* Si2N2O (Cmc21), N–vacancy complex (N_O–V_O), charge 0, spin 1/2, about Cs symmetry, nucleus: N with 3 Si at 1.72 to 1.75 Å, 2.62 Å from the atom with the most spin, mean of 2 alike: HSE l = 1 component of the spin population in the atom's PAW sphere 0.040 electrons
* hydroxylated m-ZrO2(-111) with 4.5 × 10¹⁴ bridging OH/cm², full inhibitor layer of aniline (bound by aniline + OH* → C6H6N* + H2O), 1.33 nm² supercell, coverage of 2.3 molecules/nm²: r2SCAN+rVV10 maximum pinhole diameter after loss of the most weakly bound molecule 6.3 Å, covered area fraction (van der Waals spheres) 0.75, widest opening diameter 3.0 Å, mean height of the topmost atoms of the molecules above the surface 3.4 Å
* SiOCH, modeled as methylated amorphous SiO2 with 2.8 Si-CH3 and 1.4 OH per nm², reaction O-H* + RuCpEt(CO)2 → O-Ru(C5H5)(CO)2* + C2H6 (RuCpEt(CO)2 = dicarbonyl(cyclopentadienyl)(ethyl)ruthenium) at a full inhibitor layer of acetic acid (bound by AcOH + OH* → C2H3O2* + H2O; 0.7 per nm²), 1.45 nm² surface unit cell, gas-phase pressure of 10 Pa: transition-state theory on r2SCAN+rVV10 (remark: not checked against measurements; one patch of a glass that a learned potential made; the slab may have a lower form; with estimated vibrations) log10 of the prefactor of the reaction from the adsorbed state in s⁻¹ at 250 °C 12.7, log10 of the forward rate constant from the adsorbed state (s⁻¹) at 250 °C -8.9
* non-crystalline Ga2O3, O atom (bonded to 3 Ga; 3.50 Å from the defect) at interstitial H (charge -1; as a hydroxyl; nearest metals Ga at 2.4 Å, Ga at 2.4 Å, Ga at 2.8 Å, Ga at 3.0 Å and Ga at 3.3 Å): r²SCAN (remark: not checked against measurements; a learned potential made the glass; metals trap two of the electrons, and in HSE06 such forms are almost never as stable as charge +1; includes a lasting rearrangement of the glass; without the cell's charged background, about 0.2 eV higher per unit of positive charge; with the core hole its sign may differ) O 1s XPS binding energy shift (initial-state approximation) referenced to the mean of all O sites in the defect-free film 0.47 eV, initial-state chemical shift of the O 1s XPS binding energy from the same atom's defect-free value 0.12 eV
* amorphous InGaZnO4, O atom (bonded to 2 In and 1 Ga; 2.69 Å from the defect) at an O vacancy holding one H (charge -1; as H on metal; the missing O was bonded to 1 In, 1 Ga and 1 Zn; nearest metals Ga at 1.4 Å, In at 1.7 Å, Zn at 2.2 Å, Zn at 3.3 Å and In at 3.5 Å): r²SCAN (remark: such values missed their lab check; a learned potential made the glass; metals trap two of the electrons, and in HSE06 such forms are almost never as stable as charge +1; the sign means little, as η is near 1) NQCC C_Q for ¹⁷O 4.70 MHz, EFG asymmetry parameter η 0.91
* the gas-phase dissociation TiCl4(AsH3) → TiCl3(AsH3) + Cl: r2SCAN-D4//ωB97X-D3(BJ) (remark: not checked against measurements) energy required to break the bond at T = 0 K 3.70 eV
* aqueous [Ge(OH)6]²⁻ ion, singlet state, octahedral geometry: ωB97M-V/SMD//B3LYP-D4 with no outer waters germanium–hydroxo Wiberg bond order (WBO) 0.54
* aqueous species AsO2(OH)2⁻, tetrahedral, spin multiplicity 1: B3LYP-D4/C-PCM with 12 explicit outer waters ⟨r(As–O_oxo)⟩ 1.674 Å, average As–OH bond length 1.753 Å, mean number of hydrogen bonds accepted from the solute by outer-shell water molecules 2, mean count of accepted hydrogen bonds from outer-sphere water 7
* SiClI3* dissociation to SiClI2* + I* over Si-terminated TiSi(210) (lattice constants b < c < a): r2SCAN+rVV10//rev-vdW-DF2 (remark: not checked against measurements; an adsorbate has partly split) reaction energy for separately adsorbed reactants and products -0.86 eV
* CuAu-I ordered GaInAs2, arsenic–indium divacancy (V_As–V_In), alternating In and Ga (001) planes (real alloy largely random), charge state 0: r²SCAN In Bader charge (mean of 2 atoms, 4.2 Å from defect centre) 0.68 e, Bader effective charge of an individual In atom at a distance of 5.0 Å from the defect center 0.69 e, As Bader charge (mean of 2 atoms, 5.1 Å from defect centre) -0.70 e, Ga Bader charge (mean of 2 atoms, 5.2 Å from defect centre) 0.65 e, Bader effective charge of an individual As atom at a distance of 5.2 Å from the defect center -0.69 e
* bare anatase TiO2 (101) slab, etch step *OH + *OH → *O + H2O(g) (H2O forming from OH and a neighbouring OH; once the site has reacted with 2 HCl), 1.16 nm² supercell: transition-state theory on HSE06-D3(BJ)//r2SCAN+rVV10 (remark: not checked against measurements; the initial surface may have a lower form; the products lie above the transition state) log10[k(25 °C)/s⁻¹] for crossing the barrier -1.1, log10[k(250 °C)/s⁻¹] for crossing the barrier 4.7, log10[k(600 °C)/s⁻¹] for crossing the barrier 7.7
* lone Au atom on a substrate-free pristine GaS single layer: HSE06+rVV10 on r2SCAN+rVV10 geometries (remark: not checked against measurements) penetration barrier through the sheet from the most stable site 1.59 eV
* isolated neutral He–Sn diatomic system, lowest potential curve found, separated-atom asymptote set to zero: scalar-relativistic LDA (remark: not checked against measurements) V(r = 1.4 Å) 3.640 eV, V(r = 1.5 Å) 2.326 eV, V(r = 1.6 Å) 1.473 eV, V(r = 1.8 Å) 0.553 eV, V(r = 2 Å) 0.159 eV, V(r = 2.2 Å) -0.002 eV
* hexagonal La2O3, La vacancy (V_La), charge 0, spin 1/2, about C1 symmetry, nucleus: La with 7 O at 2.28 to 2.81 Å, 4.03 Å from the atom with the most spin: r2SCAN on HSE06 geometries (remark: a lower, rearranged state exists; the state is in doubt) net unpaired spin inside the atomic Voronoi polyhedron -0.001 electrons
* W(110), with half a layer of O in threefold hollows (2×1), recoil ejection of O from the surface, outward normal impulse on an outermost oxygen atom bound to the surface via 3 tungsten neighbors, recoil energy 7.778 eV, one trajectory in a 1.13 nm² simulation cell at 0 K: r2SCAN molecular dynamics height gained by the oxygen atom after 5.77 fs 0.54 Å, height gained by the oxygen atom after 12.93 fs 1.06 Å, height gained by the oxygen atom after 23.18 fs 1.58 Å, height gained by the oxygen atom after 34.59 fs 2.02 Å, height gained by the oxygen atom after 51.92 fs 2.53 Å
* Ag3Ca5 (I4/mcm), r2SCAN-relaxed structure: r2SCAN + SOC + Boltzmann transport with a constant mean free path (remark: not checked against measurements) orbital magnetoresistance with the field perpendicular to the current (three-axis average, field × mean free path = 100 T nm) 7.4 %, orbital magnetoresistance with the field perpendicular to the current (three-axis average, field × mean free path = 1000 T nm) 130 %, longitudinal orbital magnetoresistance Δρ/ρ at Bℓ = 100 T nm, averaged over three axes 4.5 %, longitudinal orbital magnetoresistance Δρ/ρ at Bℓ = 1000 T nm, averaged over three axes 52 %
* the gas-phase reaction Hf(OMe)4(thf) → Hf(OMe)4 + THF, thf: tetrahydrofuran: a collision-limit estimate on r2SCAN-D4//PBE0-D3(BJ) (remark: not checked against measurements) common logarithm of an upper bound on the high-pressure-limit rate constant in s⁻¹ at 200 °C 12.6
* H-covered AlN(0001)-2×2 with N adatoms, reaction H* + H* → H2(g) (recombinative desorption) at an adatom and the nearest rest atom (N-H and Al-H), 1.00 nm² cell: rev-vdW-DF2//r2SCAN+rVV10 (remark: not checked against measurements) energy of reaction including desorption of the gaseous product 2.78 eV, reaction energy (to the adsorbed products, before desorption) 2.62 eV, desorption energy of the gas-phase product 0.16 eV
* ZrHfO4 (P-1), Br on the O site (Br_O), at the 2i position of the ordered alloy, a site surrounded by 1 Hf, 2 Zr and 1 O atoms at 2.20 Å on average: DD-RSH-CAM (remark: a lower state may be missing; the carriers may be the host's own; a charge may not be stable; a further charge may be stable; this method missed its lab check) q_min (lowest stable charge state) -1 e
* r-TiO2 (rutile phase), (111) film strained 25% of the way to the lattice of SnO2, space group C2, the ideal rutile cell's axes a ≤ b: r2SCAN+rVV10 (remark: not checked against measurements; its symmetry isn't settled; undoped rutile TiO2 comes out much too soft) polar displacement parallel to a averaged over titanium sites 0.000 Å, average b-axis polar displacement of titanium atoms 0.000 Å, mean polar off-centring of titanium along the c axis 0.000 Å, ionic polarisation using formal charges 0.1 μC/cm2
* F⁻-assisted Si–O hydrolysis step in the aqueous etching of SiO2 (modeled by the Si(OH)3-OSi(OH)3 cluster), with 3 extra explicit water molecules and 1 M etchant, via an associative route: r2SCAN-D4/SMD//B3LYP-D4 (remark: this method missed its lab check; in ωB97M-V/SMD it lies below a neighboring minimum, so is no barrier from that side) free energy of TS1 (Si–O formation with H transfer) relative to the isolated reactants at 25 °C 37.9 kJ mol⁻¹
* electron-attachment-induced fragmentation of vapor-phase CF2ClBr into CFClBr⁻ and neutral F: r2SCAN-D4//ωB97X-D3(BJ) (remark: not checked against measurements) thermodynamic energy threshold E_thr at 0 K 2.61 eV
* tetragonal (P42/nmc) ZrO2 with Ce on 6.25% of the cation sites, with the dopants filling adjacent cation planes in turn, normal to the polar phase's c axis, stress-free, Zr30Ce2O64 cell: r2SCAN+rVV10 (remark: not checked against measurements) isotropic aggregate bulk modulus, (K_V + K_R)/2 192 GPa, Hill average of the shear modulus, μ_H 76 GPa
* gas-phase reaction InMe2Cl + HF → InMeFCl + CH4: ωB97M-V//PBE0-D3(BJ) (remark: not checked against measurements) heat of reaction at 298 K (ΔH, negative if exothermic) -81.3 kJ mol⁻¹, reaction Gibbs free energy at 298 K and 1 bar -81 kJ mol⁻¹, reaction Gibbs free energy at 500 K and 1 bar -82 kJ mol⁻¹, reaction Gibbs free energy at 700 K and 1 bar -82 kJ mol⁻¹